Task: estimate the r2SCAN meta-GGA result for Y5Ru4Ni (101) in P4/mmm, #123 (9.9 Å film).
Answer: WF 3.2 eV

Q: What does HISS+SOC give for the (11-20) surface of Ni2Ga2Al in P-3m1 (8.0 Å film)?
A: The WF is 4.9 eV.

Q: What does HSE06 hybrid DFT give for PtNiZn3 (001) in C2/c, #15 (8.6 Å film)?
A: The WF is 4.7 eV.

Task: estimate the r2SCAN meta-GGA result for La2Ni2Sn (100) in P4/mbm, #127 (3.7 Å film).
Answer: WF 2.3 eV

Task: estimate the HISS result for PtAg8 (001) in I4/mmm, #139 (4.0 Å film) (remark: doubtful).
Answer: WF 4.5 eV

Q: What does BEEF-vdW give for the (100) surface of LaPd6Te2 in I4mm (6.2 Å film)?
A: The WF is 4.4 eV.

Q: What does rev-vdW-DF2 give for Sc4PtCu2Ga (10-10) in R-3m, #166 (6.6 Å film)?
A: The WF is 3.5 eV.

Q: What does HSE03 give for tetragonal Heusler FeRh2Sn (100) (6.1 Å film)?
A: The WF is 4.3 eV.

Task: estimate the DFT-LDA result for the (100) surface of Sc3AsTe in P21/m (12.8 Å film).
Answer: WF 2.4 eV

Task: estimate the EV93 result for BaGa2Ge2 (10-11) in P-3m1, #164 (13.4 Å film).
Answer: WF 2.9 eV

Q: What does HSE06 hybrid DFT give for a slab model of the (010) surface of ScPdAu4 (about 9 Å thick (on the ordered crystal's own axes), with Ag for the outermost Au)?
A: The WF is 4.3 eV.

Task: estimate the BEEF-vdW result for the (100) surface of ZrPd2Al5 in I4/mmm (10.2 Å film).
Answer: WF 4.7 eV

Task: estimate the HISS result for LaRhGa3 (100) in I4mm, #107 (6.4 Å film).
Answer: WF 4.0 eV

Q: What does BEEF-vdW give for the (110) surface of ScZrRuCo in F-43m (11.2 Å film)?
A: The WF is 4.2 eV.

Q: What does HISS give for Fe8Sn (001) in I4/mmm, #139 (7.1 Å film)?
A: The WF is 4.4 eV.

Task: estimate the DFT-LDA result for the (001) surface of NbPtAu in Cmcm (9.2 Å film).
Answer: WF 5.2 eV

Task: estimate the HSE06 hybrid DFT result for the (100) surface of IrB in P4/nmm (4.3 Å film).
Answer: WF 5.2 eV

Task: estimate the DFT-LDA result for ZrPd2In (110) in P4/mmm, #123 (7.2 Å film).
Answer: WF 4.2 eV

Task: estimate the r2SCAN+D4 result for hcp calcium metal (0001) (12.8 Å film).
Answer: WF 3.1 eV
Measurements on Ca (Fm-3m) find a work function of 2.76 eV (thermionic).

Q: What does DFT-LDA give for the (100) surface of CuSn4 in P4/nbm (12.6 Å film) (remark: doubtful: this method may have relaxed the cell to another structure than the given one)?
A: The WF is 4.4 eV.

Task: estimate the r2SCAN meta-GGA result for ScTiAg4 (101) in P4/mmm, #123 (12.8 Å film).
Answer: WF 4.2 eV

Task: estimate the vdW-DF2 result for Nb3Au2 (110) in I4/mmm, #139 (9.5 Å film).
Answer: WF 4.9 eV

Q: What does MS-PBEl give for YZrZn2 (110) in P4/mmm, #123 (9.6 Å film)?
A: The WF is 3.4 eV.

Q: What does vdW-DF-cx give for Ti4TaRu5 (110) in P4/mmm, #123 (8.7 Å film)?
A: The WF is 4.7 eV.